gas-phase silylation Co(tmeda)Cl2 + SiH4 → Co(tmeda)(SiH3)Cl + HCl, tmeda: tetramethylethylenediamine by PW6B95-D3(BJ)//ωB97X-D3(BJ) (remark: not checked against measurements) → molar reaction enthalpy Δ$_r$H at T = 298 K 149.6 kJ/mol
vapor-phase ligand metathesis of ZrCl$_4$ with SiH$_2$I$_2$ giving ZrCl$_3$I and SiH$_2$ClI by r²SCAN-D4//ωB97X-D3(BJ) (remark: not checked against measurements) → molar reaction enthalpy Δ$_r$H at T = 298 K 0.8 kJ/mol
gas-phase reaction Ta(NMe2)5 + H2S → Ta(NMe2)4(SH) + HNMe2 by ωB97M-V//PBE0-D3(BJ) (remark: not checked against measurements) → ΔH(298 K) of reaction -39.1 kJ/mol, Gibbs free energy of reaction at 298 K and 1 bar -49 kJ/mol, Gibbs free energy of reaction at 500 K and 1 bar -55 kJ/mol, Gibbs free energy of reaction at 700 K and 1 bar -60 kJ/mol
gas-phase oxidative addition of HI to RhCl(PF3) to form RhHClI(PF3) by PW6B95-D3(BJ)//ωB97X-D3(BJ) (remark: the same calculation in ωB97M-V missed its lab check on transition metals' reaction enthalpies) → molar reaction enthalpy Δ$_r$H at T = 298 K -156.3 kJ/mol
the gas-phase reaction ZrCp2(OiPr)2 → ZrCp2H(OiPr) + Me2CO by ωB97M(2)//PBE0-D3(BJ) (remark: not checked against measurements) → ΔH(298 K) of reaction 179.1 kJ/mol
gas-phase reaction Al(dmap)(CH3)2 → Al(CH3N(CH3)CH2CH(CH2)O)(CH3) + CH4, dmap: 1-dimethylamino-2-propoxide by optB88-vdW//PBE0-D3(BJ) (remark: not checked against measurements) → enthalpy change for the reaction at 298 K 110.0 kJ/mol
gas-phase reaction Al(C2H5)3 → Al(C2H5)2(CH2) + CH3 by ωB97M-V//PBE0-D3(BJ) (remark: not checked against measurements) → enthalpy change for the reaction at 298 K 343.2 kJ/mol
the gas-phase reaction SiF3(NiPr2) → SiF3(NHiPr) + propene by r²SCAN-D4//PBE0-D3(BJ) (remark: not checked against measurements) → ΔH(298 K) of reaction 64.7 kJ/mol